Task: estimate the r2SCAN result for Cl at the (21-31) twin boundary in hcp Ru (one solute atom per 0.93 nm²) (remark: not checked against measurements; the host has moments that may be an artifact).
Answer: free-surface segregation energy from a substitutional site in bulk Ru (negative if bound) (solute at its most stable site on either fracture surface) -6.66 eV

Q: What does r2SCAN give for Al-segregated Ru(0001)/TaN(0001) coincidence interface, with TaN in the WC prototype and N-terminated (1 solute per 1.01 nm², 16:13 surface unit cell match, twist angle 13.9°, TaN strain 2.2% and 2.2%) (remark: not checked against measurements; an idealized interface, with no sites tried inside the TaN; the fracture surfaces are metastable)?
A: The free-surface segregation energy from a substitutional site in bulk Ru (negative if bound) (solute on the TaN fracture surface) is -1.24 eV.